Calculated properties

monoclinic CaPdZn (space group C2/m); r2SCAN; σ_abs/V for a small spherical nanoparticle in water at λ = 400–700 nm: 27 μm²/μm³; σ_abs/V for a small spherical nanoparticle in water at λ = 700–1350 nm: 5.8 μm²/μm³
monoclinic Ti2V4C3P3 (space group C2/c); r2SCAN; σ_abs/V for a small spherical nanoparticle in water at λ = 400–700 nm: 13 μm²/μm³; σ_abs/V for a small spherical nanoparticle in water at λ = 700–1350 nm: 4.7 μm²/μm³
orthorhombic Hf3Zn2Al3 (space group Cmcm); r2SCAN; σ_abs/V for a small spherical nanoparticle in water at λ = 400–700 nm: 16 μm²/μm³; σ_abs/V for a small spherical nanoparticle in water at λ = 700–1350 nm: 5.3 μm²/μm³
tetragonal SrAu2Sn2 (space group I4/mmm); r2SCAN; σ_abs/V for a small spherical nanoparticle in water at λ = 400–700 nm: 23 μm²/μm³; σ_abs/V for a small spherical nanoparticle in water at λ = 700–1350 nm: 4.2 μm²/μm³
NbFe4Zn (space group F-43m); r2SCAN; σ_abs/V for a small spherical nanoparticle in water at λ = 400–700 nm: 12 μm²/μm³; σ_abs/V for a small spherical nanoparticle in water at λ = 700–1350 nm: 4.0 μm²/μm³
monoclinic Cu2AgAu2Ga2 (space group C2/m); r2SCAN; σ_abs/V for a small spherical nanoparticle in water at λ = 400–700 nm: 18 μm²/μm³; σ_abs/V for a small spherical nanoparticle in water at λ = 700–1350 nm: 2.6 μm²/μm³
hexagonal Sc2Mg6Zr (space group P6/mmm); r2SCAN; σ_abs/V for a small spherical nanoparticle in water at λ = 400–700 nm: 31 μm²/μm³; σ_abs/V for a small spherical nanoparticle in water at λ = 700–1350 nm: 5.0 μm²/μm³
monoclinic LaMg3Ru (space group P2_1/m); r2SCAN; σ_abs/V for a small spherical nanoparticle in water at λ = 400–700 nm: 18 μm²/μm³; σ_abs/V for a small spherical nanoparticle in water at λ = 700–1350 nm: 5.3 μm²/μm³
tetragonal MgHfPt2 (space group P4/mmm); r2SCAN; σ_abs/V for a small spherical nanoparticle in water at λ = 400–700 nm: 27 μm²/μm³; σ_abs/V for a small spherical nanoparticle in water at λ = 700–1350 nm: 5.6 μm²/μm³
cubic LaYAgIn (space group F-43m); r2SCAN; σ_abs/V for a small spherical nanoparticle in water at λ = 400–700 nm: 19 μm²/μm³; σ_abs/V for a small spherical nanoparticle in water at λ = 700–1350 nm: 6.1 μm²/μm³
monoclinic Ag2Au3S3 (space group C2); r²SCAN+rVV10; σ_abs/V for a small spherical nanoparticle in water at λ = 400–700 nm: 6.3 μm²/μm³; σ_abs/V for a small spherical nanoparticle in water at λ = 700–1350 nm: 6.3 μm²/μm³
Pd8AgAl2 (space group Immm); r2SCAN; σ_abs/V for a small spherical nanoparticle in water at λ = 400–700 nm: 18 μm²/μm³; σ_abs/V for a small spherical nanoparticle in water at λ = 700–1350 nm: 4.7 μm²/μm³
orthorhombic PdTe2 (space group Pnnm); r²SCAN+rVV10; σ_abs/V for a small spherical nanoparticle in water at λ = 400–700 nm: 23 μm²/μm³; σ_abs/V for a small spherical nanoparticle in water at λ = 700–1350 nm: 6.3 μm²/μm³
hexagonal Ca4Al5 (space group P6_3/mmc); r2SCAN; σ_abs/V for a small spherical nanoparticle in water at λ = 400–700 nm: 18 μm²/μm³; σ_abs/V for a small spherical nanoparticle in water at λ = 700–1350 nm: 5.1 μm²/μm³
orthorhombic Cu2NiS4 (space group Imma); r2SCAN; σ_abs/V for a small spherical nanoparticle in water at λ = 400–700 nm: 27 μm²/μm³; σ_abs/V for a small spherical nanoparticle in water at λ = 700–1350 nm: 6.6 μm²/μm³
monoclinic PdCu4Zn (space group C2/m); r2SCAN; σ_abs/V for a small spherical nanoparticle in water at λ = 400–700 nm: 24 μm²/μm³; σ_abs/V for a small spherical nanoparticle in water at λ = 700–1350 nm: 2.7 μm²/μm³